First-principles data

r2SCAN+rVV10 run on fluorinated rutile-type SnO2(110) with 4.7 F/nm² in on-top sites and 4.7 F/nm² in bridge sites, surface F atom (bonded to 2 Sn; 0.8 Å below the surface's top heavy atom; one of 6 alike) finished: internuclear distance of the fluorine-tin bond = 2.08 Å
r2SCAN+rVV10 run on gaseous tin tetrafluoride (SnF4), F atom (bonded to Sn; one of 4 alike), isolated molecule finished: internuclear distance of the fluorine-tin bond = 1.88 Å